Computed values

compound & space group & case & functional & remark & E_vac − E_VBM [eV] & experimental value \\
\hline
InAlS3 & Cm & sheet, 3 layers thick & PBE+D3(BJ) & doubtful & 6.51 & - \\
GaAs (gallium(III) arsenide) & - & (110) surface plane, slab thickness = 8.2 Å & revPBE+D3 & - & 4.80 & ionisation energy 5.47 eV (single crystal, (110) face, cleaved surface, photoelectric yield spectra) \\